Computed values

Formula & Symmetry & Case & Functional & Work function Φ [eV] \\
\hline
Ti4SnPN2 & P-6m2 & (11-20) surface, 6.2 Å film & rev-vdW-DF2 & 3.84 \\
PdAuIn & R-3m & (11-20) surface, 8.8 Å film & HSEsol+SOC & 4.47 \\
(010) B$_3$PAsSb surface & Cm, No. 8 & slab thickness = 5.1 Å & r2SCAN & 5.58 \\
(110) ScPdNiGa surface & F$\bar{4}$3m, No. 216 & slab thickness = 6.5 Å & r2SCAN & 4.09 \\